Computed values

Ca2SnS4 (Pnma), p-type carriers
functional: r2SCAN + SOC
Seebeck coefficient at 300 K (doping 1e+18 per cm³): 555 μV/K
Seebeck coefficient at 300 K (doping 1e+19 per cm³): 361 μV/K
Seebeck coefficient at 300 K (doping 1e+20 per cm³): 192 μV/K
Seebeck coefficient at 300 K (doping 1e+21 per cm³): 68 μV/K

Ca4SnS5 (I4), at 300 K
functional: r2SCAN
median free path (heat carriers): 12 nm
median speed (heat carriers): 2.7 km/s
median lifetime (heat carriers): 5.0 ps

alpha-BeH2 (Ibam)
functional: r2SCAN
rms displacement along one axis at 0 K (Be): 0.075 Å
rms displacement along one axis at 0 K (H): 0.143 Å

Y3VO6 (R-3)
functional: r2SCAN+U
rms displacement at 298 K (Y, c): 0.070 Å
rms displacement at 298 K (Y, perpendicular to c): 0.063 Å
rms displacement at 298 K (V, c): 0.067 Å
rms displacement at 298 K (V, perpendicular to c): 0.061 Å
rms displacement at 298 K (O, c): 0.083 Å
rms displacement at 298 K (O, perpendicular to c): 0.078 Å